Computed values

Calculations on the (101) surface of Ti5Sb3 [I4/mcm] (9.6 Å film) with DFT-PBEsol yield a DOS within ~0.2 eV of E_F of 1.087 states/eV per atom.
Calculations on a La dopant on a Mo site in WC-type molybdenum mononitride [#187] (doped with 25% lanthanum) with PBEsol+DMFT yield a largest long-lived d-shell local moment in the paramagnetic state of 0.103 Bohr magnetons and a largest instantaneous d-shell moment m_inst of 1.681 Bohr magnetons.
Calculations on a (110) slab of Ta-W compound Ta5W [#123] (9.2 Å thick film) with vdW-DF3-opt1 yield an electron work function of 4.90 eV.
Calculations on a (001) slab of nickel platinum fluoride Ni2PtF8 [#12] (4.2 Å thick film) with r2SCAN+rVV10 (remark: not the ground state) yield a magnetic moment of 0.36 μB per atom.
With CHGNet 0.3.0 (machine-learned potential), we obtain for the NaCl-type gallium phosphide(001) surface (5.1 Å thick film) a surface formation energy of 0.05 J/m2. When GaP (zinc-blende, F-43m) is measured, the surface energy is 1.9 J/m² ((110) face).
Calculations on a Bi dopant on a Po site in Cs2PoCl2Br4 [#139] (1 of 4 replaced) with WC yield a theoretical largest energy gap near the Fermi level of 2.300 eV and a theoretical energy gap between occupied and unoccupied states of 0.111 eV.
Calculations on Zr2TiVTe8 [C2/m] with r2SCAN+D3(BJ) yield an average distance d_avg from Zr to the 6 nearest atoms of 2.883 angstrom.
With DFT (r2SCAN), we obtain for Au substituting for Mg in MgHfN2 [I41/amd] (1 in 8) a substitutional energy of 5.69 eV.
Calculations on the ordered In0.6Al0.4Sb(100) surface [#119] (4.5 Å thick film) with r2SCAN+D3(BJ) yield a surface formation energy of 0.53 J/m2.
With DFT (r2SCAN), we obtain for Ga substituting for Pd (site 2 of 2) in Pd2P2O7 [C2/c] (1 in 8) a substitutional energy of -2.51 eV.
With r2SCAN+rVV10, we obtain for a (100) slab of barium cobalt silicide BaCoSi [#129] (3.9 Å thick film) a DOS within ~0.2 eV of E_F of 0.476 states/eV per atom, a spin polarisation of the electronic states near the Fermi level of 23.35 % and a maximum site-projected spin moment of 0.039 Bohr magnetons.
Calculations on the lanthanum indium selenide LaInSe2 [#166] with DFT (r2SCAN) yield a single-crystal elastic constant C44 of 20.14 GPa, a Poisson's ratio (Hill) of 0.282, an aggregate compressional wave velocity V_P of 3.402 km/s, a polycrystalline shear wave velocity of 1.876 km/s and a Debye temperature from elastic wave velocities of 196.2 K.
With DFT-PBEsol, we obtain for Li2HfZr3N6 [Cm] (remark: doubtful: it relaxed to a cell whose proportions differ from the given one's by over 8%) a conduction-band effective mass of 0.67 m_e.
Calculations on Pd2NiSiGe3 [Cm] with DFT (r2SCAN) yield an average distance d_avg from Ge to the 6 nearest atoms of 2.576 angstrom and an average distance d_avg from Si to the 6 nearest atoms of 2.512 angstrom.
Calculations on a neutral Cl vacancy defect (site 1 of 2) in sodium lithium iridium chloride Na2LiIrCl6 [#146] (40 atoms per supercell) with DFT (LDA) yield a M_tot per cell of 1 Bohr magnetons and a maximum site-projected spin moment of 0.705 Bohr magnetons.
Calculations on the Ga3Al2NP4(010) surface [#8] (7.5 Å thick film) with hybrid DFT (HSE06) yield a theoretical energy gap of 2.28 eV.
With PET-OMat-S (machine-learned potential), we obtain for a (001) slab of calcium manganese fluoride CaMnF6 [#225] (4.0 Å thick film) a surface formation energy of 0.33 J/m2.
With DFT (LDA), we obtain for a (001)-oriented slab of palladium telluride Pd2Te (film thickness ~12 Å) a theoretical energy gap of 0.00 eV.
Calculations on the ordered Sn0.25Ge0.75(001) surface [#63] (4.2 Å film with H-terminated surfaces) with r2SCAN+SOC yield a surface formation energy with respect to the bulk and H2 molecules of 0.343 J/m2.
Calculations on the hafnium molybdenum nitride HfMoN2 [#149] with DFT (r2SCAN) yield a DOS within ~0.4 eV of E_F of 0.319 states/eV per atom.
Calculations on the (110) surface of RhPt2Al3 [P4/mmm] (4.1 Å film) with v2-sregTM yield a DOS within ~0.2 eV of E_F of 0.581 states/eV per atom.
With DFT-PBEsol, we obtain for a neutral Li interstitial in Sr2YAsO6 [R-3] (30-atom cell) (remark: doubtful: the moment doesn't fit the electron count, so bands are partly filled on this k-mesh) a M_tot per cell of 0.713 Bohr magnetons and a maximum site-projected spin moment of 0.160 Bohr magnetons.
Calculations on a (10-11) slab of Nb-W-Mo compound Nb3W2Mo2 [#166] (11.5 Å thick film) with DFT-PBEsol yield a DOS within ~0.2 eV of E_F of 0.854 states/eV per atom.
Calculations on the Cu2CdGeSSe3(010) surface [#8] (12.0 Å thick film) with BEEF-vdW (remark: doubtful: it includes the strain energy of another functional's geometry) yield a surface formation energy of 0.46 J/m2.
With vdW-DF2, we obtain for the (11-20) surface of Ru3RhCo3 [R3m] (6.5 Å film) (remark: doubtful: it includes the strain energy of another functional's geometry) a surface formation energy of 1.90 J/m2.
With hybrid DFT (HSE06), we obtain for the Al2BP2As(11-20) surface [#156] (5.5 Å thick film) an E_vac − E_VBM of 5.37 eV.
With DFT-PBEsol, we obtain for a neutral Ta vacancy defect (site 2 of 2) in tantalum titanium carbide Ta3Ti2C5 [#166] (40-atom cell, μ_i = μ_i(pure element)) an E_form of 4.58 eV.
Calculations on a neutral Al vacancy defect (site 5 of 7) in Co-Al compound CoAl3 [#2] (cobalt-rich, 32 atoms/cell) with SCAN+rVV10 (remark: doubtful: it includes the strain energy of another functional's geometry) yield an E_form of 0.92 eV.
Calculations on a (10-10) slab of Mg-Y-Ir-Pt compound Mg3Y3IrPt2 [#189] (12.6 Å thick film) with SG4 yield a DOS within ~0.2 eV of E_F of 0.662 states/eV per atom.
Calculations on the hafnium niobium cobalt silicide HfNbCoSi2 [#12] with DFT-PBEsol yield a DOS within ~0.4 eV of E_F of 0.594 states/eV per atom.
Calculations on the yttrium zinc rhodium germanide YZnRhGe2 [#119] with DFT-PBEsol yield a theoretical energy gap of 0.00 eV.
With DFT (r2SCAN), we obtain for the Ti-Co compound Ti3Co [#44] a theoretical energy gap of 0.00 eV. Measurements on Ti3Co (phase not stated) find a band gap of 0 eV (a metal, no gap).